- ThPb3 (Pm-3m): r2SCAN meta-GGA permittivity at 633 nm (ε1) -14, permittivity at 633 nm (ε2) 29
- Sc4Ni2ZnGa (R-3m): r2SCAN meta-GGA permittivity at 633 nm (ε1) 4.7, permittivity at 633 nm (ε2) 8.8
- Mo5As4 (I4/m): r2SCAN meta-GGA permittivity at 633 nm (ε1) 6.4, permittivity at 633 nm (ε2) 20
- V2AuSn (I4/mmm): r2SCAN meta-GGA permittivity at 633 nm (ε1) 12, permittivity at 633 nm (ε2) 23